Computed values

Q: What does r2SCAN+rVV10 give for CF2 adsorbed on bare tetragonal SrTiO3(001), TiO2-ended (coverage 0.83 per nm², intact) (remark: the real surface's reconstruction is left out; at best metastable, as a reacted form is lower in r2SCAN+rVV10)?
A: The shortest C(adsorbate)-Ti(surface) bond length is 2.11 Å, the shortest C(adsorbate)-O(surface) bond length is 1.37 Å and the largest-magnitude change in C-F bond length on adsorption (signed) is 0.073 Å.

Q: What does HSE06 on r2SCAN geometries give for an O atom (bonded to 2 Ga and 1 Zn at 1.82 to 1.95 Å) in non-crystalline Ga-Zn oxide of metal composition Ga:Zn = 1:2 (undefected host, quenched structure no. 6) (remark: such values missed their lab check; a learned potential made the glass)?
A: The ¹⁷O quadrupole coupling C_Q (eQV_zz/h) is 5.11 MHz.

Task: estimate the r2SCAN+rVV10 result for a parallel bilayer of GaSe-type InS sliding from AbbA BccB to AbbA CaaC stacking (sites lettered from the bottom, anions in capitals) (remark: not checked against measurements).
Answer: E$_{DW}$ (shear wall, FK model) 0.693 eV/nm, tensile DW energy (FK model) 1.180 eV/nm and FK-model width of a tensile domain boundary 5.88 nm

Q: What does GGA-PBEsol give for BAs (boron monoarsenide) (F$\bar{4}$3m) (isotropic in-plane tensile strain, (100) orientation, out-of-plane lattice spacing optimized)?
A: The mean in-plane Cauchy stress at a biaxial strain of 24% is 28.0 GPa and the mean in-plane Cauchy stress at a biaxial strain of 26% is 12.5 GPa.

Q: What does DD-PBE0 on HSE06 geometries give for a nearest-neighbor $\mathrm{La_{Zr}}$–$\mathrm{F_{O}}$ pair in ZrSiO$_4$ (zirconium(IV) silicate) (I4$_1$/amd) (charge +1, spin 1/2, about C1 symmetry, nucleus: Si with 4 O at 1.60 to 1.65 Å, 1.65 Å from the atom with the most spin) (remark: the defect's images may have set the spin's place)?
A: The net unpaired spin inside the atomic Voronoi polyhedron is -0.007 electrons.

Task: estimate the RPBE on r2SCAN geometries result for palladium diffusing by the vacancy mechanism in VN (vanadium(III) nitride) (P$\bar{6}$m2) (occupying the N lattice site, associated with a missing N atom) (remark: not checked against measurements; the host rearranges differently round the pair and the lone vacancy).
Answer: solute–vacancy binding enthalpy at 0 K (positive when the pair is bound) 0.94 eV

Task: estimate the transition-state theory on r2SCAN+rVV10 with PBEsol's prefactor result for one Au adatom at the triangular-microfaceted B step of the Hf(0001) surface (remark: this method missed its lab check on barriers; the slab's magnetism may be an artefact).
Answer: hop-over (roll-over) step-descent rate per path at 25 °C 4.6 s⁻¹, hop-over (roll-over) step-descent rate per path at 100 °C 970 s⁻¹, hop-over (roll-over) step-descent rate per path at 250 °C 430000 s⁻¹ and hop-over (roll-over) step-descent rate per path at 400 °C 1.3e+07 s⁻¹

Task: estimate the PBEsol on HSE06 geometries result for a nearest-neighbor $\mathrm{Mg_{Ga}}$–$\mathrm{In_{Ga}}$ pair in monoclinic gallia (charge 0, spin 1/2, on the Ga site with 6 O at a mean 2.00 Å and the Ga site with 6 O at a mean 2.00 Å, about C1 symmetry, nucleus: O with 2 Ga at 1.91 to 2.09 Å and 1 Mg at 2.13 Å, with the most spin).
Answer: isotropic hyperfine parameter a for ¹⁷O -21.4 MHz, ¹⁷O anisotropic HFCC A$_{aniso}$ (A∥ = A$_{iso}$ + 2A_aniso) -76.0 MHz, nuclear quadrupole coupling constant of ¹⁷O -6.21 MHz and net unpaired spin inside the atomic Voronoi polyhedron 0.522 electrons

Task: estimate the HSE06 ΔSCF on r2SCAN geometries result for a Zn atom (neighbours O at 1.95, 1.95 and 2.08 Å; H at 1.61 Å; nearest metal Zn at 2.72 Å; 1.61 Å from the defect) at interstitial H (charge -1; as H on metal; nearest metals Zn at 1.6 Å, Zn at 1.6 Å, In at 2.9 Å, In at 2.9 Å and In at 3.2 Å) in non-crystalline In-Zn oxide of metal composition In:Zn = 1:1 (remark: not checked against measurements; a learned potential made the glass; usually not the lowest form at this charge; includes a lasting rearrangement of the glass; without the cell's charged background, about 0.2 eV higher per unit of positive charge).
Answer: XPS chemical shift ΔE$_b$ of the Zn 2p level relative to its mean in the defect-free film 0.11 eV

Q: What does PBEsol + harmonic transition-state theory on rescaled r2SCAN geometries and vibrations give for chlorine diffusing interstitially in Ni$_3$Si (trinickel silicide) (Pm$\bar{3}$m) (remark: not checked against measurements; the small cell strains the interstitial, raising its energy; the small cell strains the saddle, raising its energy; most of the impurity would be trapped at vacancies, so a measured diffusivity would be lower; reaching this path from the most stable site may cost more)?
A: The base-10 logarithm of the diffusivity D (m²/s) at 100 °C is -9.0, the base-10 logarithm of the diffusivity D (m²/s) at 400 °C is -8.4, the base-10 logarithm of the diffusivity D (m²/s) at 800 °C is -8.1, the apparent activation energy of the diffusion coefficient at 400 °C is 0.11 eV and the common logarithm of the diffusion frequency factor D₀ in m²/s at 400 °C is -7.5.

Task: estimate the rev-vdW-DF2 result for the reaction CH$_3$OH* → CH$_3$O* + H* on Ru(0001) precovered with 0.6 p-cymene per nm² (1.59 nm² cell, cymene: p-cymene) (remark: not checked against measurements).
Answer: reaction energy for separately adsorbed reactants and products -0.63 eV

Q: What does transition-state theory on rev-vdW-DF2 with r2SCAN+rVV10's prefactor give for a single Pt adatom on monolayer h-BN under 1.5% of biaxial tension (remark: the same calculation in r2SCAN+rVV10 missed its lab check on barriers)?
A: The k$_{hop}$ per path along the easiest direction (T = 25 °C) is 0.46 s⁻¹, the k$_{hop}$ per path along the easiest direction (T = 100 °C) is 150 s⁻¹, the k$_{hop}$ per path along the easiest direction (T = 250 °C) is 120000 s⁻¹ and the k$_{hop}$ per path along the easiest direction (T = 400 °C) is 4.6e+06 s⁻¹.

Q: What does r²SCAN give for an O atom (bonded to 3 In and 1 Zn; to 3 In and 2 Zn without the defect; 3.13 Å from the defect) at an O vacancy (charge 0; the missing O was bonded to 2 In and 2 Zn; nearest metals Zn at 2.1 Å, Zn at 2.2 Å, In at 2.3 Å, In at 2.6 Å and Zn at 3.3 Å) in non-crystalline In-Zn oxide of metal composition In:Zn = 1:2 (remark: not checked against measurements; a learned potential made the glass; with the core hole its sign may differ)?
A: The O 1s binding energy shift without final-state effects, relative to the O average in the defect-free film is 0.20 eV and the O 1s binding energy shift in the initial-state approximation, relative to the same atom without the defect is 0.17 eV.

Q: What does DD-PBE0 on HSE06 geometries give for a nearest-neighbor $\mathrm{Li_{i}}$–$\mathrm{Lu_{Hf}}$ pair in m-hafnium dioxide (charge +1, spin 1/2, about C1 symmetry, nucleus: Lu with 7 O at 2.18 to 2.31 Å and 1 Li at 2.60 Å, part of the defect, 2.31 Å from the atom with the most spin) (remark: the isotropic part lacks core polarization)?
A: The A$_{iso}$(¹⁷⁵Lu) is -27.8 MHz and the anisotropic ¹⁷⁵Lu hyperfine constant b (A∥ = a + 2b) is 0.52 MHz.

Task: estimate the r2SCAN with half a core hole result for an O atom (neighbours Ga at 1.85 Å (which has 4 O), Ga at 1.99 Å (6 O), In at 2.07 Å (6 O)) in amorphous indium gallium zinc oxide with an atomic ratio of In:Ga:Zn = 2:2:1 (defect-free melt-quenched model 7, after rearrangement to a lower-energy configuration, 1 eV broadening, energies calibrated against the measured peak of ZnO) (remark: such values missed their lab check; a learned potential made the glass).
Answer: onset energy of the oxygen K-edge NEXAFS spectrum at the 0.25 Mb level 531.71 eV, centre of gravity of the oxygen K-edge X-ray absorption spectrum over 528–548 eV 538.94 eV, oxygen K-edge absorption peak energy (1st of 4 peaks) 534.5 eV, energy of the 2nd of 4 maxima in the oxygen K-edge X-ray absorption spectrum 537.7 eV, E$_{peak}$ (O K-edge absorption, peak 3 of 4) 541.6 eV and energy of the 4th of 4 peaks in the oxygen K-edge X-ray absorption spectrum 545.0 eV

Q: What does optB88-vdW//rev-vdW-DF2 give for CH$_2$NCCH* on Al/Cu-terminated θ-CuAl$_2$(101) (remark: the same calculation in rev-vdW-DF2 missed its lab check on binding energies)?
A: The harmonic Gibbs free energy of adsorption at 10 Pa and 200 °C is -1.19 eV, the harmonic Gibbs free energy of adsorption at 10 Pa and 300 °C is -0.89 eV and the harmonic Gibbs free energy of adsorption at 10 Pa and 400 °C is -0.60 eV.